Calculated properties

Within DFT-r2SCAN, an O atom (bonded to 1 In, 1 Ga and 2 Zn; 3.17 Å from the defect) at interstitial H (charge -1; as a hydroxyl; nearest metals Ga at 2.6 Å, Zn at 2.6 Å, Zn at 2.8 Å, In at 2.9 Å and In at 3.1 Å) in InGaZnO4 (amorphous) (remark: not checked against measurements; a learned potential made the glass; metals trap two of the electrons, and in HSE06 such forms are almost never as stable as charge +1; without the cell's charged background, about 0.2 eV higher per unit of positive charge; with the core hole its sign may differ) is found to have an O 1s binding energy shift in the initial-state approximation, relative to the O mean in the pristine film of -0.08 eV and an initial-state O 1s core-level binding energy shift relative to the same atom in the defect-free structure of -0.45 eV.